Computed values

According to MS1, tetragonal Ru3Nb (space group I4/mmm) has a density of states within about 0.2 eV of the Fermi energy of 0.992 states/eV per atom and an average Fermi velocity of 4.674 10⁵ m/s.

At the TM level, D022 VPt3 (space group I4/mmm) (-3% uniaxial strain along [001]) shows a density of states within about 0.2 eV of the Fermi energy of 0.930 states/eV per atom, an average Fermi velocity of 2.999 10⁵ m/s, a spin polarization near the Fermi level of 34.12 % and a maximum local spin moment of 0.585 μB. Measurements on unstrained VPt3 (phase not stated) find an ordered moment of 1 μB (for V, 1.7 K, atomically ordered).